DFT results

Task: estimate the PBEsol result for NiGaAl in F-43m.
Answer: Debye temperature derived from elastic moduli 394.3 K

Q: What does PBEsol give for Cs6B2AsP3 in P1?
A: The Debye temperature derived from elastic moduli is 134.1 K.

Q: What does PBEsol give for Al4In2N3As3 in P3m1?
A: The Debye temperature derived from elastic moduli is 355.5 K.

Q: What does PBEsol give for ZnAg2SiSTe3 in Cm?
A: The Debye temperature derived from elastic moduli is 195.5 K.

Task: estimate the HSEsol result for Al4N3P in P3m1.
Answer: Debye temperature derived from elastic moduli 767.0 K

Task: estimate the SOGGA result for MgZn2S2Se in I-4m2.
Answer: Debye temperature derived from elastic moduli 307.6 K

Q: What does PET-OMAD-S (machine-learned potential) give for AlIn3As2Sb2 in Pmm2?
A: The Debye temperature derived from elastic moduli is 221.5 K.

Q: What does PBEsol give for Na5H4Cl in Immm?
A: The Debye temperature derived from elastic moduli is 427.3 K.

Task: estimate the PBEsol result for BeMg3S2Se2 in R3m.
Answer: Debye temperature derived from elastic moduli 279.1 K

Q: What does MACE-MPA-0 (machine-learned potential) give for AgYSe2 in C2/m?
A: The Debye temperature derived from elastic moduli is 192.4 K.

Q: What does PBEsol give for KNO2 in C2?
A: The Debye temperature derived from elastic moduli is 205.9 K.

Q: What does PBEsol give for CuIr2 in P-3m1?
A: The Debye temperature derived from elastic moduli is 399.8 K.

Q: What does r2SCAN give for AuTi3 in P4/mmm?
A: The Debye temperature derived from elastic moduli is 322.0 K.

Q: What does HSE06 give for GaAl2Zr in I4/mmm?
A: The Debye temperature derived from elastic moduli is 526.4 K.

Q: What does PET-OMAD-S (machine-learned potential) give for Al5GaP6 in C222?
A: The Debye temperature derived from elastic moduli is 489.8 K.

Q: What does PBEsol give for GaAgSrCa in F-43m?
A: The Debye temperature derived from elastic moduli is 216.1 K.

Task: estimate the vdW-DF2 result for Y4AsN3 in Pm-3m.
Answer: Debye temperature derived from elastic moduli 495.5 K

Q: What does PBEsol give for In3PSb2 in Pmm2?
A: The Debye temperature derived from elastic moduli is 217.0 K.

Task: estimate the PET-OMat-S (machine-learned potential) result for Sn2Si5C in Cmm2.
Answer: Debye temperature derived from elastic moduli 405.3 K

Task: estimate the HSE06 result for GaIn2N2As in P3m1.
Answer: Debye temperature derived from elastic moduli 341.7 K

Q: What does PBEsol give for CsPbSe3 in P-1?
A: The Debye temperature derived from elastic moduli is 110.8 K.

Task: estimate the PBEsol result for SnZr2Mg in I4/mmm.
Answer: Debye temperature derived from elastic moduli 338.7 K

Task: estimate the HSE06 result for AuGeTe4 in C2/m.
Answer: Debye temperature derived from elastic moduli 161.6 K

Task: estimate the PBEsol result for PtNb2Ti in Ama2.
Answer: Debye temperature derived from elastic moduli 397.0 K

Q: What does PBEsol give for Hf2SiGeO8 in C222?
A: The Debye temperature derived from elastic moduli is 456.1 K.

Q: What does PET-OMat-S (machine-learned potential) give for C2V3Mo in P-3m1?
A: The Debye temperature derived from elastic moduli is 564.1 K.

Q: What does PBEsol give for PtPdSr2P2 in Pc?
A: The Debye temperature derived from elastic moduli is 292.4 K.

Task: estimate the PBEsol result for GaSnSb in P-3m1.
Answer: Debye temperature derived from elastic moduli 219.1 K

Q: What does PBEsol give for InAsO3 in R3m?
A: The Debye temperature derived from elastic moduli is 285.8 K.

Q: What does PBEsol give for CaSc2SnO6 in R3?
A: The Debye temperature derived from elastic moduli is 561.9 K.

Q: What does PBEsol give for Zn2SeTe in P3m1?
A: The Debye temperature derived from elastic moduli is 241.2 K.

Task: estimate the PBEsol result for Mo2WTaN4 in Amm2.
Answer: Debye temperature derived from elastic moduli 598.4 K